According to LDA (VWN), BN [Fmm2] (uniaxially strained by +2.4% along [100]) has a mean electron effective mass of 0.48 m_e.
According to DFT-r2SCAN, SrCaGaSbO6 [I-4] has a mean electron effective mass of 0.33 m_e.
According to LAK, Ruddlesden–Popper Sr3Ti2O7 (uniaxially strained by -0.8% along [110]) has a mean electron effective mass of 0.69 m_e.
At the WC level, Nb2O5 [Pbam] (uniaxially strained by +1% along [010]) shows a mean electron effective mass of 0.97 m_e. Experiment gives Nb2O5 (α) an electron mass of 4 m_e (oxygen-deficient, n-type, Seebeck effect).
At the DFT-r2SCAN level, Li3NbO4 [Pnma] (at the lattice parameters of Li3VO4) (remark: doubtful) shows a mean electron effective mass of 5.65 m_e.
At the rSCAN level, BaSiN2 [R3m] shows a mean electron effective mass of 0.26 m_e.
According to DFT-PBEsol, Sr2ZrHfO6 [Pmm2] has a mean electron effective mass of 0.57 m_e.
According to PBE+D3, 2H-SiC [P63mc] has a mean electron effective mass of 0.36 m_e. Measurements on SiC (phase not stated) find an electron mass of 0.6 m_e (mean value).
According to DFT-PBEsol, baddeleyite-type HfO2 ((001)-plane biaxial strain: +4.5%, cell clamped out of plane) has a mean electron effective mass of 1.40 m_e.
At the DFT-PBEsol level, ordered MgSe0.5Te0.5 [R3m] shows a mean electron effective mass of 0.19 m_e.
According to DFT-PBEsol, HfGeO4 [Cmmm] has a mean electron effective mass of 0.33 m_e.
According to revPBE, ordered Sn0.5Si0.5C [P63mc] (+1.5% shear, axes [1-100] and [0001]) (remark: doubtful) has a mean electron effective mass of 0.31 m_e.